{"formula": "In(OH)₂(H₂O)-OGa(OH)₂(H₂O) in an aqueous medium", "case": "before any attack on the bond shown by the dash, its lowest tautomer has a proton moved", "xc": "B3LYP-D4/C-PCM", "length of the In–O bond to the leaving group [Å]": 2.148}